Simulation summary

Task: estimate the r²SCAN+U+rVV10 result for V3O5F (#7).
Answer: largest atomic moment 1.44 μB, magnetisation 0.51 T and lead of parallel spins over the best other order 20 meV per magnetic atom

Q: What does r²SCAN+rVV10 give for Fe2O2BrF (#11)?
A: The largest atomic moment is 3.78 μB, the magnetisation is 0.00 T and the lead of parallel spins over the best other order is -187 meV per magnetic atom.

Q: What does r²SCAN+rVV10 give for Ba3AlO (#221)?
A: The largest atomic moment is 0.31 μB, the magnetisation is 0.05 T, the size of the spin polarisation at Fermi level is 39 % and the lead of parallel spins over the best other order is 6 meV per magnetic atom.

Q: What does r²SCAN+U give for Na3MoO4 (Pmn21) (remark: the magnetic order is undecided)?
A: The largest atomic moment is 0.44 μB, the magnetisation is 0.09 T and the lead of parallel spins over the best other order is 0.0 meV per magnetic atom.

Q: What does r²SCAN+U give for Pb2TiTcO6 (#30)?
A: The largest atomic moment is 1.49 μB, the magnetisation is 0.00 T and the lead of parallel spins over the best other order is -269 meV per magnetic atom.

Q: What does r²SCAN+U give for KMnFeF7 (#74)?
A: The largest atomic moment is 4.09 μB, the magnetisation is 0.08 T and the lead of parallel spins over the best other order is -57.8 meV per magnetic atom.

Task: estimate the r²SCAN+U result for Ba2TiReO6 (#166).
Answer: largest atomic moment 1.15 μB and magnetisation 0.00 T

Q: What does r²SCAN+U give for PdVF6 (#10)?
A: The largest atomic moment is 1.24 μB, the magnetisation is 0.00 T and the lead of parallel spins over the best other order is -47 meV per magnetic atom.